{"compound": "initially bare CoSi2(111), ending in a Si-Co-Si trilayer, after adsorbing 8.2 F per nm²", "system": "1.10 nm² supercell", "method": "r2SCAN+rVV10", "remark": "from a provisional projection", "avg. ICOHP (Si–Co back bonds, intact), before modification, surface Si binding 1 added F [eV]": -2.43, "back-bond strength as mean ICOHP after modification, intact Si–Co bonds of surface Si bonded to 1 added F [eV]": -1.85}